First-principles data

According to r2SCAN+rVV10 + transition-state theory with a kT/h prefactor, a Ge dangling bond backed by two Si and one Ge near the interface of SiO$_2$ on relaxed Si$_{0.25}$Ge$_{0.75}$(001) (1.4 Å into the Si0.25Ge0.75 from interface 1, total charge 0, reaction: Ge• + HF → Ge-F + H) (remark: one path at one site in one model; the released atom ends up bonded, not free; not checked against measurements) has a log10(k$_f$/s⁻¹) with zero-point energy correction at 125 °C of -5.2, a log10(k$_f$/s⁻¹) with zero-point energy correction at 400 °C of 2.4, a log10 of the ZPE-corrected reverse rate constant in s⁻¹ at 125 °C of -2.4 and a log10 of the ZPE-corrected reverse rate constant in s⁻¹ at 400 °C of 4.1.
According to RPBE + transition-state theory with a kT/h prefactor, dangling bond on a silicon atom with two Si and one O nearest neighbors, in the vicinity of the interface of the Si(001)/SiO$_2$/HfO$_2$ stack (0.5 Å into the Si from interface 4, the lower (001) face of Si against SiO2, total charge 0, reaction: Si-H + NH3 → Si-NH2 + H2) (remark: one path at one site in one model; not checked against measurements) has a log10(k$_f$/s⁻¹) with zero-point energy correction at 125 °C of -16.3 and a log10(k$_f$/s⁻¹) with zero-point energy correction at 400 °C of -4.1.
At the r2SCAN + transition-state theory with a kT/h prefactor level, regular O atom near the a-Al$_2$O$_3$/a-InGaZn$_4$O$_7$ interface (0.4 Å into the amorphous Al2O3 from interface 2, total charge +1, reaction: O-H → H on another O, sought towards the channel's middle) (remark: one path at one site in one model; not checked against measurements) shows a log10(k$_f$/s⁻¹) with zero-point energy correction at 125 °C of 10.4, a log10(k$_f$/s⁻¹) with zero-point energy correction at 400 °C of 11.6, a log10 of the ZPE-corrected reverse rate constant in s⁻¹ at 125 °C of 7.9 and a log10 of the ZPE-corrected reverse rate constant in s⁻¹ at 400 °C of 10.2.
At the HISS + transition-state theory with a kT/h prefactor level, a Si dangling bond (backed by three Si, a centre of the Pb family) near the interface of SiO$_2$/Si(110) interface (0.7 Å into the Si from interface 2, total charge 0, reaction: Si• + H2 → Si-H + H) (remark: one path at one site in one model; the bonds that change differ from those named; the released atom ends up bonded, not free; the same calculation in HSE06 missed its lab check) shows a log10(k$_f$/s⁻¹) with zero-point energy correction at 125 °C of 1.2, a log10(k$_f$/s⁻¹) with zero-point energy correction at 400 °C of 6.2, a log10 of the ZPE-corrected reverse rate constant in s⁻¹ at 125 °C of 6.6 and a log10 of the ZPE-corrected reverse rate constant in s⁻¹ at 400 °C of 9.4.
According to HSE06 + transition-state theory with a kT/h prefactor, O-vacancy defect near the interface of an amorphous Al$_2$O$_3$ film on amorphous InGa$_3$Zn$_2$O$_8$ (1.1 Å into the amorphous InGa3Zn2O8 from interface 1, total charge +2, reaction: H in the O vacancy + H on a nearby anion → the vacancy + H2) (remark: one path at one site in one model; the reactants have a lower arrangement; not checked against measurements) has a log10(k$_f$/s⁻¹) with zero-point energy correction at 125 °C of -1.0 and a log10(k$_f$/s⁻¹) with zero-point energy correction at 400 °C of 4.9.
At the HISS + transition-state theory with a kT/h prefactor level, a Si dangling bond (backed by three Si, a centre of the Pb family) near the interface of SiO$_2$ on fully strained Si$_{0.75}$Ge$_{0.25}$(110) (a$_∥$ = a_Si) (0.7 Å into the Si0.75Ge0.25 from interface 2, total charge +1, reaction: Si-H + H in a bond of the channel → bare Si + H2) (remark: one path at one site in one model; the H2 is bound to the site; an end point may not be fully relaxed; the same calculation in HSE06 missed its lab check) shows a log10(k$_f$/s⁻¹) with zero-point energy correction at 125 °C of 1.1, a log10(k$_f$/s⁻¹) with zero-point energy correction at 400 °C of 6.1, a log10 of the ZPE-corrected reverse rate constant in s⁻¹ at 125 °C of 4.1 and a log10 of the ZPE-corrected reverse rate constant in s⁻¹ at 400 °C of 7.9.
According to r2SCAN + transition-state theory with a kT/h prefactor, regular O atom near the a-HfO$_2$/a-InGa$_3$Zn$_2$O$_8$ interface (3.4 Å into the amorphous HfO2 from interface 1, total charge +1, reaction: O-H → H on another O, sought towards the channel's middle) (remark: one path at one site in one model; an end point may not be fully relaxed; may include a change elsewhere in the stack; not checked against measurements) has a log10(k$_f$/s⁻¹) with zero-point energy correction at 125 °C of 5.6 and a log10(k$_f$/s⁻¹) with zero-point energy correction at 400 °C of 8.8.
According to HISS + transition-state theory with a kT/h prefactor, a regular Si-O bond near the interface of HfO2/SiO2 on Si0.75Ge0.25(001) strained to Si (0.5 Å into the amorphous SiO2 from interface 1, the upper (001) face of Si0.75Ge0.25 against SiO2, total charge 0, reaction: Si-O + HF → Si-F + H-O) (remark: one path at one site in one model; may include a change elsewhere in the stack; not checked against measurements) has a log10(k$_f$/s⁻¹) with zero-point energy correction at 125 °C of 0.8, a log10(k$_f$/s⁻¹) with zero-point energy correction at 400 °C of 6.0, a log10 of the ZPE-corrected reverse rate constant in s⁻¹ at 125 °C of -0.8 and a log10 of the ZPE-corrected reverse rate constant in s⁻¹ at 400 °C of 5.0.
At the HSE06 + transition-state theory with a kT/h prefactor level, a missing O atom near the interface of noncrystalline SiO$_2$ with the β-Ga$_2$O$_3$(-201) surface (1.0 Å into the β-Ga2O3 from interface 1, total charge +1, reaction: H in the O vacancy → the vacancy + H on a nearby anion) (remark: one path at one site in one model; not checked against measurements) shows a log10(k$_f$/s⁻¹) with zero-point energy correction at 125 °C of -11.3, a log10(k$_f$/s⁻¹) with zero-point energy correction at 400 °C of -1.2, a log10 of the ZPE-corrected reverse rate constant in s⁻¹ at 125 °C of 9.3 and a log10 of the ZPE-corrected reverse rate constant in s⁻¹ at 400 °C of 11.0.
At the HSE06 + transition-state theory with a kT/h prefactor level, an O vacancy near the interface of GeO2 on Ge(001) (0.6 Å into the amorphous GeO2 from interface 1, total charge +1, reaction: among the atoms of Ge-H-Ge, a step that breaks Ge-H and forms Ge-Ge and O-H) (remark: one path at one site in one model; a more direct path may be much lower; an end point may not be fully relaxed; may include a change elsewhere in the stack; more than one step, with one saddle converged; not checked against measurements) shows a log10(k$_f$/s⁻¹) with zero-point energy correction at 125 °C of -3.4 and a log10(k$_f$/s⁻¹) with zero-point energy correction at 400 °C of 3.5.
According to LC-ωPBE + transition-state theory with a kT/h prefactor, a threefold-coordinated As with a dangling bond, bonded to one As, one Ga and one In, near the interface of Al$_2$O$_3$ on the As-terminated In$_{0.5}$Ga$_{0.5}$As(001) surface (1.4 Å into the In0.5Ga0.5As from interface 2, the lower As-terminated (001) face of In0.5Ga0.5As against Al2O3, total charge 0, reaction: As• + NH3 → As-NH2 + H) (remark: one path at one site in one model; the bonds that change differ from those named; the released atom ends up bonded, not free; not checked against measurements) has a log10(k$_f$/s⁻¹) with zero-point energy correction at 125 °C of 3.1 and a log10(k$_f$/s⁻¹) with zero-point energy correction at 400 °C of 7.3.
According to r2SCAN + transition-state theory with a kT/h prefactor, O-vacancy defect near the interface of an amorphous HfO$_2$ film on amorphous SiO$_2$ (5.5 Å into the amorphous HfO2 from interface 1, total charge +1, reaction: H in the O vacancy → the vacancy + H on a nearby anion) (remark: one path at one site in one model; not checked against measurements) has a log10(k$_f$/s⁻¹) with zero-point energy correction at 125 °C of -22.5 and a log10(k$_f$/s⁻¹) with zero-point energy correction at 400 °C of -7.8.
At the RPBE + transition-state theory with a kT/h prefactor level, a Ge dangling bond backed by two Si and one Ge near the interface of SiO$_2$ on relaxed Si$_{0.5}$Ge$_{0.5}$(001) (0.5 Å into the Si0.5Ge0.5 from interface 2, total charge 0, reaction: Ge• + H2 → Ge-H + H) (remark: one path at one site in one model; the released atom ends up bonded, not free; more than one step, with one saddle converged; the same calculation in HSE06 missed its lab check) shows a log10(k$_f$/s⁻¹) with zero-point energy correction at 125 °C of -8.2 and a log10(k$_f$/s⁻¹) with zero-point energy correction at 400 °C of 0.7.
According to RPBE + transition-state theory with a kT/h prefactor, an N dangling bond (backed by two Si and one Ga) near the interface of Si3N4 on the polar faces of Al0.25Ga0.75N (1.1 Å into the amorphous Si3N4 from interface 1, the metal face, (0001), of Al0.25Ga0.75N against Si3N4, total charge 0, reaction: N• + H2 → N-H + H) (remark: one path at one site in one model; the released atom ends up bonded, not free; more than one step, with one saddle converged; not checked against measurements) has a log10(k$_f$/s⁻¹) with zero-point energy correction at 125 °C of 10.6, a log10(k$_f$/s⁻¹) with zero-point energy correction at 400 °C of 11.8, a log10 of the ZPE-corrected reverse rate constant in s⁻¹ at 125 °C of -10.2 and a log10 of the ZPE-corrected reverse rate constant in s⁻¹ at 400 °C of -0.5.
At the r2SCAN + transition-state theory with a kT/h prefactor level, a Si dangling bond with two C back-bonds and one N back-bond near the nitridated SiO$_2$/4H-SiC(11-20) interface (0.6 Å into the 4H-SiC from interface 2, total charge +1, reaction: Si-H + H on an anion → bare Si + H2) (remark: one path at one site in one model; the reactants have a lower arrangement; the same calculation in HSE06 missed its lab check) shows a log10(k$_f$/s⁻¹) with zero-point energy correction at 125 °C of 8.7 and a log10(k$_f$/s⁻¹) with zero-point energy correction at 400 °C of 10.6.
According to HSE06 + transition-state theory with a kT/h prefactor, a Si DB backed by three Si atoms near the Si(001)/Al$_2$O$_3$ interface (0.9 Å into the Si from interface 1, the upper (001) face of Si against Al2O3, total charge 0, reaction: Si-H + H2O → Si-OH + H2) (remark: one path at one site in one model; a route with other bond changes is lower; an end point may not be fully relaxed; more than one step, with one saddle converged; not checked against measurements) has a log10(k$_f$/s⁻¹) with zero-point energy correction at 125 °C of 7.0 and a log10(k$_f$/s⁻¹) with zero-point energy correction at 400 °C of 9.6.
At the HISS + transition-state theory with a kT/h prefactor level, an O vacancy near the interface of SiO$_2$ deposited on the polar faces of GaN (1.2 Å into the amorphous SiO2 from interface 1, the Ga face, (0001), of GaN against SiO2, total charge +1, reaction: H in the O vacancy → the vacancy + H on a nearby anion) (remark: one path at one site in one model; not checked against measurements) shows a log10(k$_f$/s⁻¹) with zero-point energy correction at 125 °C of -20.3 and a log10(k$_f$/s⁻¹) with zero-point energy correction at 400 °C of -6.5.
At the HSE06 + transition-state theory with a kT/h prefactor level, regular O atom near the a-HfO$_2$/a-In$_2$O$_3$ interface (3.2 Å into the amorphous HfO2 from interface 1, total charge +1, reaction: O-H → H on another O, sought towards the channel's middle) (remark: one path at one site in one model; not checked against measurements) shows a log10(k$_f$/s⁻¹) with zero-point energy correction at 125 °C of 8.8, a log10(k$_f$/s⁻¹) with zero-point energy correction at 400 °C of 10.7, a log10 of the ZPE-corrected reverse rate constant in s⁻¹ at 125 °C of 3.5 and a log10 of the ZPE-corrected reverse rate constant in s⁻¹ at 400 °C of 7.6.
At the HSE06 + transition-state theory with a kT/h prefactor level, near-interface O vacancy in Si$_4$O$_5$N$_2$/Si(001) (1.9 Å into the amorphous Si4O5N2 from interface 1, total charge +1, reaction: Si-H-Si → Si-Si + H on a nearby anion) (remark: one path at one site in one model; not checked against measurements) shows a log10(k$_f$/s⁻¹) with zero-point energy correction at 125 °C of -10.3, a log10(k$_f$/s⁻¹) with zero-point energy correction at 400 °C of -0.6, a log10 of the ZPE-corrected reverse rate constant in s⁻¹ at 125 °C of -16.2 and a log10 of the ZPE-corrected reverse rate constant in s⁻¹ at 400 °C of -4.1.
According to HISS + transition-state theory with a kT/h prefactor, an O vacancy near the interface of amorphous Al2O3 on β-Ga2O3(-201) (1.1 Å into the β-Ga2O3 from interface 1, total charge +2, reaction: H in the O vacancy + H on a nearby anion → the vacancy + H2) (remark: one path at one site in one model; the reactants have a lower arrangement; not checked against measurements) has a log10(k$_f$/s⁻¹) with zero-point energy correction at 125 °C of 7.7 and a log10(k$_f$/s⁻¹) with zero-point energy correction at 400 °C of 10.0.
According to r2SCAN + transition-state theory with a kT/h prefactor, a regular Al-O bond near the interface of amorphous ZrO2 on amorphous Al2O3 (1.0 Å into the amorphous Al2O3 from interface 1, total charge 0, reaction: Al-O + H2 → Al-H + H-O) (remark: one path at one site in one model; not checked against measurements) has a log10(k$_f$/s⁻¹) with zero-point energy correction at 125 °C of 9.3, a log10(k$_f$/s⁻¹) with zero-point energy correction at 400 °C of 11.0, a log10 of the ZPE-corrected reverse rate constant in s⁻¹ at 125 °C of 10.0 and a log10 of the ZPE-corrected reverse rate constant in s⁻¹ at 400 °C of 11.4.
According to HISS + transition-state theory with a kT/h prefactor, O-vacancy defect near the interface of an amorphous HfO$_2$ film on amorphous InGaZn$_4$O$_7$ (0.2 Å into the amorphous HfO2 from interface 1, total charge 0, reaction: the O vacancy + H2 → 2 H on its cations) (remark: one path at one site in one model; more than one step, with one saddle converged; not checked against measurements) has a log10(k$_f$/s⁻¹) with zero-point energy correction at 125 °C of 6.9, a log10(k$_f$/s⁻¹) with zero-point energy correction at 400 °C of 9.6, a log10 of the ZPE-corrected reverse rate constant in s⁻¹ at 125 °C of -15.9 and a log10 of the ZPE-corrected reverse rate constant in s⁻¹ at 400 °C of -3.9.
According to HISS + transition-state theory with a kT/h prefactor, a regular Ga-O bond near the interface of amorphous Al2O3 on amorphous InGaZnO4 (2.3 Å into the amorphous InGaZnO4 from interface 1, total charge 0, reaction: among the atoms of Ga-O + H2, a step that breaks Ga-O, In-O, In-O, In-O, Zn-O, Zn-O, Zn-O, O-Al and H-H and forms In-O, In-O, Zn-O, Zn-H, Zn-O, O-H and O-Al) (remark: one path at one site in one model; a more direct path may be much lower; may include a change elsewhere in the stack; not checked against measurements) has a log10(k$_f$/s⁻¹) with zero-point energy correction at 125 °C of 0.6, a log10(k$_f$/s⁻¹) with zero-point energy correction at 400 °C of 5.8, a log10 of the ZPE-corrected reverse rate constant in s⁻¹ at 125 °C of 6.2 and a log10 of the ZPE-corrected reverse rate constant in s⁻¹ at 400 °C of 9.2.
At the HISS + transition-state theory with a kT/h prefactor level, O-vacancy defect near the interface of an amorphous HfO$_2$ film on amorphous In$_3$GaZn$_2$O$_8$ (0.5 Å into the amorphous In3GaZn2O8 from interface 2, total charge +2, reaction: H in the O vacancy + H on a nearby anion → the vacancy + H2) (remark: one path at one site in one model; not checked against measurements) shows a log10(k$_f$/s⁻¹) with zero-point energy correction at 125 °C of -2.6 and a log10(k$_f$/s⁻¹) with zero-point energy correction at 400 °C of 4.0.